With rev-vdW-DF2, we obtain for 5-layer MoSe2 stacked AbA BcB CaC BcB AbA from bottom to top (sites lettered from the bottom, anions in capitals) (remark: not checked against measurements) a lattice constant a (taken from the isolated layer and kept fixed) of 3.294 Å, an electrostatic potential difference (vacuum above minus vacuum below) of 0.0 mV and an out-of-plane polarization P_2D (positive upward) of 0.000 pC/m. With optB86b-vdW, we obtain for PtSSe over PtS2 (Se, Pt and S planes from the bottom up) under AbC AcB-to-AbC BaC sliding (sites lettered from the bottom, anions in capitals, strained to a common lattice) (remark: not checked against measurements) a lattice constant a of 3.582 Å, a change in electrostatic potential difference across the slab (vacuum above minus vacuum below) of -188.1 mV and a switchable 2D sheet polarization (half the size of the change in dipole per area normal to the plane) of 0.833 pC/m. Calculations on an antiparallel bilayer of GaSe-type AlSe sliding from AbbA BaaB to AbbA CbbC stacking (sites lettered from the bottom, anions in capitals) with LDA (remark: not checked against measurements) yield a lattice constant a (taken from the isolated layer and kept fixed) of 3.696 Å, an E_barrier for interlayer sliding out of AbbA BaaB stacking of 13.40 meV per unit cell, a sliding barrier per area (out of AbbA BaaB stacking) of 1.133 meV/Å², a ΔE_slide from AbbA CbbC stacking of 9.64 meV per unit cell and a peak interlayer shear stress (out of AbbA BaaB stacking) of 246 MPa. With r2SCAN, we obtain for monolayer In2S2Se in the α-In2Se3 structure with atomic sequence S–In–S–In–Se from bottom to top (relaxed from a polar start, fourfold metal below and sixfold above) (remark: not checked against measurements; another form is lower than the polar one) a lattice constant a of 3.950 Å, a distance between the top and bottom atomic planes of 6.44 Å, a zX,mid − (zM1 + zM2)/2 of 0.391 Å, an out-of-plane polarization P_2D (positive upward) of -12.46 pC/m and a ΔV (vacuum above minus vacuum below) of -1.408 V.